DFT results

Task: estimate the ωB97X-D3(BJ) result for an intermediate of the gas-phase ligand exchange Ga(C2H5)2F + Zn(C2H5)2 → Ga(C2H5)3 + Zn(C2H5)F (singlet, with both the old and the new bonds).
Answer: Zn-F internuclear distance for the bond formed in going from reactants to products 2.00 Å and MBO(Zn–F) for the bond formed during the reaction 0.37